First-principles data

molybdenum dinitride (MoN2) in P6_3/mmc, No. 194, +2.4% uniaxial deformation along [1-100] | RS-DDH | computed min. direct gap: 1.384 eV
KAsF4 in C2, No. 5 | SevenNet-l3i5 (machine-learned potential) | average volume per atom: 18.2 Å³ per atom
Sr4B2O6BrCl in P3m1 | HSE06 | average electron effective mass: 0.50 m0
BAl4As4Sb in I-4m2, No. 119, shear strain of +3% between the [100] and [001] directions | PBEsol | E_strain: 2.988 meV/atom | shear stress: 1.449 GPa
Mn2ZrO6 in P-31m, No. 162, P = 10 GPa | HSE06 (remark: not the ground state) | average volume per atom: 9.9 Å³ per atom
SnSc2C in R-3m, No. 166 | MS-PBEl | computed E_gap: 0.00 eV
Zn6CuPd2 in P-62m, No. 189 | r2SCAN+SOC | average volume per atom: 13.8 Å³ per atom
HfNi3 in Pm-3m, on the lattice of HfIr3 | SOGGA | average band velocity magnitude at E_F: 1.608 10⁵ m/s | maximum local spin moment: 0.000 μ_B
SnIn2Hf in I-4m2, No. 119 | RPA@r2SCAN | E_f: -0.09 eV/atom
Ca2CdSeO6 in R3, on the lattice of Ca2CdTeO6 | B3LYP | computed E_gap: 2.89 eV
Ca3SeO6 in R-3 | PBE0 | average volume per atom: 12.1 Å³ per atom
NbAu2Ag in P4/mmm | r²SCAN | phonon-limited in-plane resistivity ρ_ab at 300 K: 12.58 micro-ohm cm | ρ_c (phonon-limited, 300 K): 23.46 micro-ohm cm | electron-phonon coupling constant λ: 0.456 | electron MFP at 300 K: 6.923 nm